First-principles data

Task: estimate the PBEsol result for the band of the Si-N stretch of NH2 bonded to Hf and Si (2 modes per cell) at the reacting site after the step N-H* + HfCl4 → N-HfCl3* + HCl on SiO2(101) (α-cristobalite, 4.9 NH2/nm²) (slab model with a cell area of 1.6 nm²) (remark: one of several forms of this termination; the product may have lower forms).
Answer: d_avg of the bonds involved in the stretching mode 1.748 angstrom